CsLi2NbS4 (No. 121) by r2SCAN+rVV10 => density-of-states mass of conduction electrons 1.6 m_0, conduction band effective density of states Nc at 300 K 5.2e+19 per cm³, gap to the next-higher conduction band 0.35 eV, effective mass of a hole (m*h) 1.6 m_0, hole DOS effective mass 2.9 m_0, Nv at 300 K 1.2e+20 per cm³
Sm3CuSnS7 (No. 173) by r²SCAN => density-of-states mass of conduction electrons 1.9 m_0, conduction band effective density of states Nc at 300 K 6.4e+19 per cm³, gap to the next-higher conduction band 0.24 eV, effective mass of a hole (m*h) 1.3 m_0, hole DOS effective mass 2.0 m_0, Nv at 300 K 7e+19 per cm³
CuZnP4O12 (No. 15) by r²SCAN => density-of-states mass of conduction electrons 18 m_0, conduction band effective density of states Nc at 300 K 2e+21 per cm³, separation between the lowest conduction band and the next one of the same spin 3.31 eV, hole DOS effective mass 19 m_0, Nv at 300 K 2.1e+21 per cm³, separation of the two highest valence bands in the VBM spin channel 0.63 eV
Cs2LiVF6 (No. 12) by r2SCAN+U => density-of-states mass of conduction electrons 18 m_0, conduction band effective density of states Nc at 300 K 2e+21 per cm³, separation between the lowest conduction band and the next one of the same spin 2.11 eV, energy separation to the opposite-spin conduction band minimum 1.23 eV, effective mass of a hole (m*h) 18 m_0, hole DOS effective mass 13 m_0
K3Sr(PO4)2 (C2/m) by r²SCAN => density-of-states mass of conduction electrons 14 m_0, conduction band effective density of states Nc at 300 K 1.3e+21 per cm³, separation between the lowest conduction band and the next one of the same spin 4.63 eV, effective mass of a hole (m*h) 15 m_0, hole DOS effective mass 15 m_0, Nv at 300 K 1.5e+21 per cm³
MgCoF6 (No. 148) by r2SCAN+U => density-of-states mass of conduction electrons 26 m_0, conduction band effective density of states Nc at 300 K 3.4e+21 per cm³, separation between the lowest conduction band and the next one of the same spin 0.41 eV, effective mass of a hole (m*h) 11 m_0, hole DOS effective mass 14 m_0, Nv at 300 K 1.3e+21 per cm³
Cs2Au2ThSe4 (C2/m) by r2SCAN+rVV10 => density-of-states mass of conduction electrons 0.65 m_0, conduction band effective density of states Nc at 300 K 1.3e+19 per cm³, gap to the next-higher conduction band 0.13 eV, effective mass of a hole (m*h) 0.58 m_0, hole DOS effective mass 1.5 m_0, Nv at 300 K 4.8e+19 per cm³
GdTaO4 (P2/c) by r²SCAN => density-of-states mass of conduction electrons 3.7 m_0, conduction band effective density of states Nc at 300 K 1.8e+20 per cm³, separation between the lowest conduction band and the next one of the same spin 0.10 eV, effective mass of a hole (m*h) 2.4 m_0, hole DOS effective mass 2.4 m_0, Nv at 300 K 9.2e+19 per cm³
Ba6N3I2Cl (No. 164) by r2SCAN+rVV10 => density-of-states mass of conduction electrons 1.4 m_0, conduction band effective density of states Nc at 300 K 4.3e+19 per cm³, gap to the next-higher conduction band 0.08 eV, effective mass of a hole (m*h) 2.3 m_0, hole DOS effective mass 4.9 m_0, Nv at 300 K 2.7e+20 per cm³
C6H14CuN4O12 (P-1) by r2SCAN+rVV10 => density-of-states mass of conduction electrons 14 m_0, conduction band effective density of states Nc at 300 K 1.3e+21 per cm³, separation between the lowest conduction band and the next one of the same spin 0.97 eV, energy separation to the opposite-spin conduction band minimum 0.99 eV, effective mass of a hole (m*h) 36 m_0, hole DOS effective mass 16 m_0
orthorhombic dicalcium stannide by r²SCAN => density-of-states mass of conduction electrons 0.42 m_0, conduction band effective density of states Nc at 300 K 6.9e+18 per cm³, gap to the next-higher conduction band 0.00 eV, effective mass of a hole (m*h) 0.39 m_0, hole DOS effective mass 0.59 m_0, Nv at 300 K 1.1e+19 per cm³
PbBi2Fe2TiO9 (No. 35) by r2SCAN+U => density-of-states mass of conduction electrons 0.72 m_0, conduction band effective density of states Nc at 300 K 1.5e+19 per cm³, separation between the lowest conduction band and the next one of the same spin 0.13 eV, effective mass of a hole (m*h) 0.84 m_0, hole DOS effective mass 1.5 m_0, Nv at 300 K 4.7e+19 per cm³